| formula | case | functional | remark | lowest single-jump migration energy of F (charge -1) [eV] |
|---|---|---|---|---|
| F_i in low-density a-InGaZnO₄ (ρ = 4.75 g/cm³) | mean value over the sites | HISS | a learned potential made the glass; not checked against measurements; a lower hop is often missed; one hop doesn't show how mobile it is | 0.88 |